Simulation summary

PET-OMat-S (machine-learned potential) gives PtLi (Pm-3m) (remark: without LO-TO splitting) a highest Γ-point phonon frequency of 424 1/cm.
revTPSS gives TiCoMoAl (F-43m) (remark: doubtful: the cell isn't fully relaxed) a total magnetic moment per atom of 0.73 μB/atom.
PBE predicts that AlIn3PAs3 (Pm) (3 GPa) (remark: doubtful) has a hole effective mass mh* harmonically averaged over directions of 0.095 m₀.
PET-OMat-S+D3(BJ) (machine-learned potential) predicts that ordered AlAs0.5Sb0.5 (R3m) (+1.5% shear deformation between [1-100] and [0001]) (remark: without LO-TO splitting) has a highest Γ-point phonon frequency of 365 1/cm.
r2SCAN gives IrCuSbAs (P3m1) an average DOS within approximately ±0.2 eV of the Fermi level of 0.626 states/eV per atom and an avg. Fermi velocity vF of 5.339 10⁵ m/s.
AM05 gives Al (Fm-3m) (at 1.5 GPa) a calculated band-gap energy of 0.00 eV. In the lab, Al (Fm-3m) at ambient pressure shows a band gap of 0 eV (a metal, no gap).
PBEsol gives Cd2MnTe3 (Cm) ([010] axis strained by +3%, remaining dimensions unchanged) a maximum site-projected spin moment of 4.053 μB and a uniaxial stress (tension positive) of 1.895 GPa.
HSE06@PBE gives CdB2I8 (P-3m1) a calculated band-gap energy of 1.32 eV.
PBEsol predicts that a 2D form of Sn2GeTe6 has an electron work function of 5.15 eV.
MACE-MPA-0 (machine-learned potential) gives HfNbTi2Si4 (Pmmm) a frequency of the lowest Γ-point optical mode (negative values denote imaginary frequencies) of -97.65 1/cm.
revTPSS gives Cs2Tl2Br3Cl3 (Fmm2) a formation energy of -1.28 eV atom⁻¹.
PBE predicts that hcp cobalt (+1.6% biaxial strain parallel to (0001), zero out-of-plane strain) has an average distance from each atom to its closest neighbor of 2.490 angstrom, a minimum first-shell coordination distance d_min of Co of 2.490 angstrom and a maximum first-shell Co–neighbour separation r_max of 2.531 angstrom.